First-principles data

Within r2SCAN+rVV10, a 5-atom Au cluster on monolayer MoSe2 (lowest heaped or upright form) (remark: the program warned about an electronic state) is found to have a minimum intra-cluster Au-Au bond length of 2.63 angstrom, a shortest bond length to surface Se of 2.47 angstrom, a qB(cluster) of -0.12 e, a Hirshfeld net spin population N↑ − N↓ of the cluster of 0.5 Bohr magnetons and a metal–support adhesion energy of the whole cluster, with the free cluster held in its adsorbed shape (positive if bound) of 2.32 eV.
Within r2SCAN with HSE06 band edges, a Hf substitutional on Al (HfAl) in ordered Ga0.75Al0.25P (space group P-43m) (ordered alloy, elemental reference states for all atomic chemical potentials) (remark: not checked against measurements) is found to have a defect formation energy at mid-gap of 1.01 eV and a stable charge state q at midgap EF of 1 e.